Calculated properties

| formula | space group | case | lab value | method | remark | highest-frequency Γ mode without LO–TO splitting [1/cm] |
|---|---|---|---|---|---|---|
| rhombohedral Ag3Mg2Ni | R-3m | on the lattice of Mg2NiCu3 | - | r2SCAN | without LO-TO splitting | 462 |
| F | Fmmm | at 3 GPa | - | r²SCAN+D3(BJ) | without LO-TO splitting | 1031 |
| zinc blende BeS | - | -2% uniaxial strain along [110] | - | PBEsol | without LO-TO splitting | 591 |
| HfTiB4 | Pmmm | - | - | HSE06 | without LO-TO splitting | 928 |
| LuCoC2 | Amm2 | +0.75% shear strain between [001] and [010] | - | PET-OMat-S (machine-learned potential) | without LO-TO splitting | 1329 |
| orthorhombic CdHg3Se5Zn | Imm2 | at 8 GPa | - | PBEsol | without LO-TO splitting | 252 |
| rhombohedral Al3CuTi2 | R-3m | +2.25% biaxial strain in the (11-20) plane | - | EAM (force field) | doubtful: it relaxed to a cell whose proportions differ from the given one's by over 8%; without LO-TO splitting | 424 |
| orthorhombic BiIn2LaO6 | Imm2 | - | - | r2SCAN | without LO-TO splitting | 637 |
| monoclinic CdHg3SSeTe2 | Cm | - | - | r2SCAN | without LO-TO splitting | 246 |
| B2 AlFe | - | - | - | r2SCAN | without LO-TO splitting | 365 |
| monoclinic Cl6LaRb3 | C2/m | - | - | PBEsol | without LO-TO splitting | 250 |
| white tin (Sn) | - | - | highest zone-centre phonon = 132.5 cm⁻¹ (β-Sn, Γ5 mode, neutron scattering) | PBEsol | without LO-TO splitting | 132 |